Calculated properties

formula, symmetry, case, theory, remark, ⁷³Ge quadrupolar coupling constant [MHz], spin density integrated over the atom's Voronoi cell [electrons]
α-quartz GeO2, P3121, "pair made of a H interstitial and a H interstitial, charge +1, spin 1/2, about C1 symmetry, nucleus: Ge with 4 O at 1.73 to 1.74 Å, 3.3 Å from the atom with the most spin", r²SCAN on HSE06 geometries, this charge is never the stable one, 9.15, 0.015